DFT results

crystal, space group, system, theory, specific surface energy [J/m^2]
CdLa2Si(010), Amm2, 6.8 Å thick layer, DFT (PBE), 0.94